{"compound": "Mn₂AlSi", "space_group": "I4/mmm, No. 139", "method": "DFT-r2SCAN", "crystallographic density D_x [g/cm^3]": 5.32, "energy relative to competing phases [meV/atom]": 33, "energy of cohesion [eV per atom]": 3.99, "DOS at the Fermi level [per eV per atom]": 0.62}
{"compound": "Li5AlO4", "space_group": "Pmmn", "method": "DFT-HSE06", "magnetic moment [μB per atom]": 0.00}
{"compound": "Ir₂SnSb", "space_group": "P6̄m2, No. 187", "method": "r2SCAN+rVV10", "crystallographic density D_x [g/cm^3]": 13.48, "energy relative to competing phases [meV/atom]": 28, "energy of cohesion [eV per atom]": 5.62, "DOS at the Fermi level [per eV per atom]": 0.40}
{"compound": "Sr2Al6O11", "space_group": "Pnnm", "method": "r2SCAN0", "calculated energy band gap [eV]": 7.18}
{"compound": "pyrochlore Y2Hf2O7", "space_group": "Fd-3m", "system": "(111) surface", "method": "DFT-r2SCAN", "surface energy σ [J m⁻²]": 1.07}
{"compound": "BaZn₂Sn₂", "space_group": "P4/nmm, No. 129", "method": "DFT-r2SCAN", "magnetic moment [μB per atom]": 0.00}
{"compound": "BiAl(BO3)2", "space_group": "C2", "method": "DFT-r2SCAN", "electronic contribution to the dielectric constant from r2SCAN": 2.97}
{"compound": "Ga₃SiCN₃", "space_group": "P3m1, No. 156", "system": "temperature: 300, mass of: Si, mass: 69.7", "method": "Boltzmann equation in r2SCAN, with Si's mass set to 69.7", "wave-like tunneling fraction of the lattice thermal conductivity at 300 K from the Boltzmann transport equation in r2SCAN with the mass of one element altered [%]": 0.00, "four-phonon contribution to the total scattering rate of heat-carrying phonons at 300 K with one element's mass modified (BTE, r2SCAN) [%]": 4.0, "κ-weighted median phonon MFP at 300 K with mass substitution on one element (Boltzmann transport, r2SCAN meta-GGA) [nm]": 414.2, "r2SCAN phonon thermal conductivity in the a direction at 300 K from Boltzmann transport theory with one element's mass artificially altered [W/(m·K)]": 202.06, "b-axis lattice thermal conductivity at 300 K (BTE, r2SCAN) with the atomic mass of one element changed [W/(m·K)]": 202.06, "κ_ph ∥ c (300 K, phonon BTE, DFT-r2SCAN, modified mass for one element) [W/(m·K)]": 152.09}